Simulation summary

| Compound | Theory | Remark | H(products) − H(reactants) at 298 K [kJ/mol] | Gibbs free energy of reaction at 100 °C and 1 bar [kJ/mol] | Gibbs free energy of reaction at 200 °C and 1 bar [kJ/mol] | Gibbs free energy of reaction at 300 °C and 1 bar [kJ/mol] | Gibbs free energy of reaction at 400 °C and 1 bar [kJ/mol] |
|---|---|---|---|---|---|---|---|
| insertion channel of the gas-phase GeH2 + SnCl2 reaction leading to Sn(GeH2Cl)Cl | ωB97M-V//ωB97X-D3(BJ) | the bond is only partly broken in the product | -133.0 | -76.8 | -61.4 | -46.2 | -31.0 |